CNH₂* → NH₂* + C* on the Mo/Si-terminated (110) facet of tetragonal MoSi₂ was studied in harmonic transition-state theory on rev-vdW-DF2 (remark: this method missed its lab check on barriers), where its log10 of the forward rate constant in s⁻¹ (200 °C) equals 1.0, its log10 of the forward rate constant in s⁻¹ (300 °C) equals 3.2, its log10 of the forward rate constant in s⁻¹ (400 °C) equals 4.8 and its log10 of the backward rate constant in s⁻¹ (300 °C, per site at unit coverages) equals 0.4.
Within harmonic transition-state theory on RPBE//rev-vdW-DF2, the reaction Rh(Cp)* → Rh(cyclo[CCHCHCHCH])* + H* on Si-terminated MnP-type RhSi(011) (axes b < a < c) precovered with 15.2 Si per nm² (A = 1.58 nm²) (remark: the surface itself rearranges) is found to have a log10 of the forward rate constant in s⁻¹ (200 °C) of -4.5, a log10 of the forward rate constant in s⁻¹ (300 °C) of -1.5 and a log10 of the forward rate constant in s⁻¹ (400 °C) of 0.6.